DFT results

compound & space group & system & functional & remark & result \\
\hline
monoclinic hafnium oxide & - & Ca incorporated on the Hf sublattice neighboring Ti incorporated on the Hf sublattice (Ca_Hf–Ti_Hf), charge -1, spin 1/2, about C1 symmetry, nucleus: Hf with 7 O at 1.98 to 2.30 Å, 2.18 Å from the atom with the most spin & PBEsol on HSE06 geometries & this charge is never the stable one & spin density integrated over the atom's Voronoi cell -0.010 electrons \\
3C-SiC & F-43m & B on C's site next to N on C's site, 3C polytype, charge +1, spin 1/2, about Cs symmetry, nucleus: Si with 2 C at 1.87 Å, 1 B at 1.91 Å and 1 N at 1.92 Å, 1.91 Å from the atom with the most spin & HSE06 & - & spin density integrated over the atom's Voronoi cell 0.001 electrons; l = 0 projected spin population in the atom's PAW sphere -0.003 electrons; l = 1 component of the spin population in the atom's PAW sphere -0.006 electrons; N_d↑ − N_d↓ in the atom's PAW sphere 0.006 electrons \\
ordered Hf0.5Zr0.5O2 & Pc & Al incorporated on the Zr sublattice neighboring Ti incorporated on the Hf sublattice (Al_Zr–Ti_Hf), polar orthorhombic phase, Hf and Zr in alternate (001) planes, charge 0, spin 1/2, about C1 symmetry, nucleus: Zr with 7 O at 2.03 to 2.30 Å, 3.69 Å from the atom with the most spin & DD-PBE0 on HSE06 geometries & a lower, rearranged state exists & spin density integrated over the atom's Voronoi cell -0.001 electrons \\